Calculated properties

| Formula | Space group | Method | Result | measured |
|---|---|---|---|---|
| SrCa2N2 | P-3m1 | a fit to the RPA's screening (on r2SCAN's bands) | range-separation parameter 1.30 Å⁻¹ | - |
| Pt2Ga | Fm-3m | r2SCAN meta-GGA | bulk resistivity at room temperature 4.0 micro-ohm cm | - |
| Li5MgSe | P4/mmm | r2SCAN meta-GGA | E_form -0.54 eV per atom | - |
| CdSiP2 | Pca21 | r2SCAN, of the electrons alone, at long wavelengths | double refraction 0.028; RI 3.097 | CdSiP2 (I-42d): refractive index 3.379 (at 632.8 nm, along c, 300 K); CdSiP2 (chalcopyrite, I-42d): size of the birefringence 0.051 (at 2066 nm, 300 K) |
| V6CoGa4 | P4/mmm | r2SCAN meta-GGA | spin polarization of the current (negative for minority spin) 0.0 % | - |
| Ba2CuSbF2 | R3m | r2SCAN+rVV10 | cell volume per atom 24.3 A^3/atom | - |
| KLa2PaO6 | P-3m1 | r2SCAN meta-GGA | density ρ 6.64 g cm⁻³; ΔE vs. competing phases 17 meV/atom; energy of cohesion 6.74 eV per atom | - |
| LaLuHg2 | P4/mmm | GGA-PBE | E_form -0.48 eV per atom | - |